{"formula": "Ti3SiO8", "sg": "Immm", "xc": "PBEsol", "mean distance from Si to its 6 nearest neighbours [Å]": 1.812}
{"formula": "NiCdCl4", "sg": "C2/m, #12", "case": "nanosheet, number of layers: 2", "xc": "rVV10", "electron affinity [eV]": 5.82}
{"formula": "SbVS4", "sg": "P2/m, #10", "case": "nanosheet, 1 monolayer", "xc": "LDA", "remark": "doubtful", "cleavage energy [J/m2]": 0.36}
{"formula": "In5Ta6", "sg": "P63/mmc, #194", "xc": "SevenNet-0 (machine-learned potential)", "formation energy [eV/atom]": 0.19}
{"formula": "ordered Ga0.5Al0.5N(010) slab", "sg": "Pmc21, #26", "case": "10.9 Å thick film", "xc": "PBE0@PBE", "ionization energy [eV]": 7.08}
{"formula": "Cd2Zn2Se3S", "sg": "Fmm2", "xc": "PBEsol", "density [g/cm³]": 5.333, "mean distance to the nearest neighbour [Å]": 2.433, "lattice constant a [Å]": 8.129, "lattice constant b [Å]": 8.176, "lattice constant c [Å]": 11.71, "mean distance from S to its 4 nearest neighbours [Å]": 2.436}
{"formula": "Zn", "case": "film with its surfaces parallel to the (0001) planes, with a thickness of about 7 Å", "xc": "RPBE", "density of states within about 0.2 eV of the Fermi level [states/eV per atom]": 0.217}
{"formula": "Ir3CrSi4", "sg": "R3, #146", "xc": "PBEsol", "net magnetic moment [μB/atom]": 0.09}
{"formula": "rock-salt ScAs", "sg": "Fm-3m, #225", "case": "point defect As_i⁰, 32-atom host supercell", "xc": "r2SCAN", "density of states within about 0.4 eV of the Fermi level [states/eV per atom]": 0.281}
{"formula": "GaTlSeTe", "sg": "R3m, #160", "case": "nanosheet, 1 monolayer", "xc": "PBEsol+D3", "cleavage energy [J/m2]": 0.41}
{"formula": "YCl3", "sg": "C2/m", "case": "sheet, 2 layers", "xc": "HSE06@PBE", "ionization energy [eV]": 9.26}
{"formula": "ordered NbAs0.5P0.5", "sg": "Imm2, #44", "xc": "PBE", "remark": "doubtful", "density of states within about 0.2 eV of the Fermi level [states/eV per atom]": 0.176}
{"formula": "wurtzite SiC(10-10) slab", "case": "H-capped slab of thickness 13.3 Å", "xc": "PBE+D3", "remark": "doubtful: it includes the strain energy of another functional's geometry", "surface energy relative to the bulk and H2 molecules [J/m²]": 0.072}
{"formula": "PdPtSi2(100) slab", "sg": "Pmn21, #31", "case": "5.3 Å thick film", "xc": "rev-vdW-DF2", "surface energy [J/m2]": 1.65}
{"formula": "VTiP2S6", "sg": "C2, #5", "case": "nanosheet, number of layers: 2", "xc": "PBE+D3(BJ)", "remark": "doubtful", "net magnetic moment [μB/atom]": 0.10}
{"formula": "ordered Cd0.75Zn0.25Se", "sg": "P-43m, #215", "case": "point defect S_Se, substituted fraction x = 1/16", "xc": "PBEsol", "lattice constant a [Å]": 5.956, "mean distance from the doped site to its 4 nearest neighbours [Å]": 2.492, "change in volume per atom [%]": -0.852}